DFT results

We ran ωB97M-V//ωB97X-D3(BJ) on the gas-phase dissociation MnCp(CO)2(NCMe)⁺ → MnCp(CO)2⁺ + MeCN (NCMe: acetonitrile) (remark: not checked against measurements; the double hybrid and the other functionals disagree; a ground state's spin is unsure) and found that its dissociation energy at 0 K is 1.65 eV. When the gas-phase dissociation Hf(NMe2)2(OH)2⁺ → Hf(NMe2)(OH)2 + NMe2⁺ (rearranged) is calculated with ωB97M-V//ωB97X-D3(BJ) (remark: not checked against measurements), the dissociation energy at 0 K is 2.60 eV. When the gas-phase dissociation Sn(OH)(iPr-amd)⁻ → Sn(iPr-amd)⁻ + OH (iPr-amd: N,N'-diisopropylacetamidinato) is calculated with ωB97M-V//ωB97X-D3(BJ) (remark: not checked against measurements; the ion is at best metastable; a dipole-bound anion wouldn't show in this basis), the dissociation energy at 0 K is 3.75 eV. We ran ωB97M-V//ωB97X-D3(BJ) on the gas-phase dissociation dmap⁺ (rearranged) → (CH3)2NCH2CHCH3⁺ (rearranged) + O (parent molecule: 1-dimethylamino-2-propoxyl radical) (remark: not checked against measurements) and found that its dissociation energy at 0 K is 4.55 eV. We ran ωB97M-V//ωB97X-D3(BJ) on the gas-phase dissociation SbCl3(SMe2)⁻ → SbCl2(SMe2) + Cl⁻ (remark: not checked against measurements) and found that its dissociation energy at 0 K is 1.52 eV. When the gas-phase dissociation ZrCl3(hfac)⁺ → ZrCl3 + hfac⁺ (rearranged) (hfac: hexafluoroacetylacetonato) is calculated with ωB97M-V//ωB97X-D3(BJ) (remark: not checked against measurements), the dissociation energy at 0 K is 4.89 eV. We ran ωB97M-V//ωB97X-D3(BJ) on the gas-phase dissociation Hf(NMe2)3(OAc)⁻ → Hf(NMe2)3 + OAc⁻ (remark: not checked against measurements; the ion is at best metastable) and found that its dissociation energy at 0 K is 2.57 eV. When the gas-phase dissociation Ni(dmae)2⁻ → Ni(dmae)⁻ + dmae (dmae: 2-dimethylaminoethoxo) is calculated with ωB97M-V//ωB97X-D3(BJ) (remark: not checked against measurements; a ground state's spin is unsure), the dissociation energy at 0 K is 4.32 eV.